Calculated properties

crystal	functional	hole barrier from LuNbO<sub>4</sub> into Si [eV]	electron barrier from Si into LuNbO<sub>4</sub> [eV]
monoclinic LuNbO<sub>4</sub>(010)/cubic Si(111) junction	r2SCAN+rVV10 with HSE06 band edges	-3.43	0.653